Computed values

| formula | case | theory | remark | result |
|---|---|---|---|---|
| a-SiO2 (4.1 OH/nm²) | reaction O-H* + Ru(dmbd)(CO)3 → O-Ru(CO)3(dmbd·H)* (Ru(dmbd)(CO)3 = tricarbonyl(2,3-dimethylbutadiene)ruthenium) at a full inhibitor layer of (dimethylamino)trimethylsilane (bound by SiMe3(NMe2) + H* → SiC3H9* + C2H7N; 2.8 per nm²), A = 1.45 nm², P = 10 Pa | transition-state theory on r2SCAN+rVV10 | not checked against measurements; a higher saddle may lie on the way; one patch of a glass that a learned potential made; the slab has a lower form; with estimated vibrations | Arrhenius activation energy referenced to the adsorbed state at 250 °C 3.58 eV; log10 of the attempt frequency for reaction from the adsorbed state in s⁻¹ at 250 °C 11.1; log k (base 10, k in s⁻¹) for the surface reaction from the adsorbed state at 250 °C -23.5; common logarithm of the rate coefficient for the reverse process (per second) at 250 °C -3.2; log10 γ (γ = reaction probability per collision) at 250 °C -37.6 |
| H-passivated Si(110) with a single H bonded to every outermost Si atom | reaction Si-H* + AsH3 → Si-AsH2* + H2, A = 1.25 nm², P = 10 Pa | transition-state theory on r2SCAN+rVV10 | this method missed its lab check on sticking probabilities | Arrhenius activation energy referenced to the adsorbed state at 250 °C 1.99 eV; log10 of the attempt frequency for reaction from the adsorbed state in s⁻¹ at 250 °C 11.6; log k (base 10, k in s⁻¹) for the surface reaction from the adsorbed state at 250 °C -7.6; common logarithm of the rate coefficient for the reverse process (per second) at 250 °C -12.0; log10 γ (γ = reaction probability per collision) at 250 °C -21.1 |
| bare (111) face of copper | reaction [C6H6N]* + HfCp2Cl2 → Cl* + [C6H6N]Hf(C5H5)2Cl (HfCp2Cl2 = dichlorobis(cyclopentadienyl)hafnium) at a full inhibitor layer of aniline (bound by aniline → C6H6N* + ½ H2; 5.4 per nm²), less one molecule per cell,, A = 1.48 nm², P = 10 Pa | transition-state theory on optB88-vdW//r2SCAN+rVV10 | not checked against measurements; a surface atom is drawn up, over an unknown barrier; an inhibitor lifts off the surface, over an unknown barrier; an unconfirmed saddle; with estimated vibrations | Arrhenius activation energy referenced to the adsorbed state at 250 °C 2.20 eV; log k (base 10, k in s⁻¹) for the surface reaction from the adsorbed state at 250 °C -8.6; common logarithm of the rate coefficient for the reverse process (per second) at 250 °C 4.8; log10 γ (γ = reaction probability per collision) at 250 °C -21.1 |
| NH2/NH-terminated amorphous Si3N4 (4.3 NH2/nm², 4.3 NH/nm²) | reaction [C3H6Cl2Si]H* + RuO4 → [C3H6Cl2Si]ORuO2(OH)* at a full inhibitor layer of trichloro(propyl)silane (bound by Si(nPr)Cl3 + H* → SiC3H7Cl2* + HCl; 2.6 per nm²), less one molecule per cell,, A = 1.16 nm², P = 10 Pa | transition-state theory on HSE06-D3(BJ)//r2SCAN+rVV10 | not checked against measurements; from a constrained structure, not a true saddle; its edge-sharing tetrahedra may be unusually reactive; one patch of a glass that a learned potential made; the slab has a lower form; with estimated vibrations | Arrhenius activation energy referenced to the adsorbed state at 250 °C 0.38 eV; log k (base 10, k in s⁻¹) for the surface reaction from the adsorbed state at 250 °C 7.7; common logarithm of the rate coefficient for the reverse process (per second) at 250 °C -3.4; log10 of forward reaction events per site per second at 250 °C, disregarding the reverse reaction 0.2 |